Computed values

PBEsol+D3(BJ) predicts that PbInTlHgBr₄ (space group Cm) (remark: doubtful: it relaxed to a cell whose proportions differ from the given one's by over 8%) has a formation energy referenced to the C2/m phases of HgTl₂PbBr₄ and HgIn₂PbBr₄ of -0.281 meV atom⁻¹.